Simulation summary

Q: What does DFT (r2SCAN) give for V₂Cr₂Al (space group R3̄m)?
A: The average QTAIM charge of V is 0.40 e, the average QTAIM charge of Cr is -0.52 e and the average QTAIM charge of Al is 0.25 e.